PET-OMat-S (machine-learned potential) run on ordered AgAl₀.₅In₀.₅Se₂ (C2) finished: ΔH_mix relative to AgInSe₂ (I4̄2d) and AgAlSe₂ (I4̄2d) = 0.869 meV per atom
DFT-HSE06 run on IrSbAs (P21/c) finished: calculated VBM–CBM gap = 1.3 eV [measured: IrSbAs (phase not stated): band gap 0.4 eV (ceramic, thermal gap, approximate, from data up to 800 K, resistivity vs temperature)]
DFT-HSE06 run on MnTeMoO₆, neutral O-site vacancy (V(O)) (site 3 of 3) in a sheet, periodic cell with 36 atoms (remark: doubtful) finished: IP = 6.5 eV
DFT-HSE06 run on GaTi₂N (P6₃/mmc), Bi incorporated on the Ga sublattice (Bi(Ga)), site fraction 1/8 finished: density of states N(E) averaged over approximately E_F ± 0.4 eV = 0.327 states/eV per atom
DFT-r2SCAN run on AlMoV₄ (P4/mmm), Zn incorporated on the Al sublattice (Zn(Al)), site fraction 1/4 finished: density of states N(E) averaged over approximately E_F ± 0.4 eV = 0.914 states/eV per atom
LDA+U run on InZnAgTe₃(010) slab (Cm), 6.7 Å thin film (remark: doubtful: it includes the strain energy of another functional's geometry) finished: surface energy γ = 0.4 J/m^2
RPA@r²SCAN run on NaTiAlTaO6 (R3) (remark: doubtful: it includes the strain energy of another functional's geometry) finished: formation enthalpy = -2.9 eV per atom
DFT-r2SCAN run on Rh₂CrSb (I4/mmm), Cu incorporated on the Cr sublattice (Cu(Cr)), site fraction 1/8 finished: density of states N(E) averaged over approximately E_F ± 0.4 eV = 0.475 states/eV per atom, spin polarisation of the electronic states near the Fermi level = 9.41 %, M_tot per cell = 4.345 μ_B, maximum local spin moment = 3.483 μ_B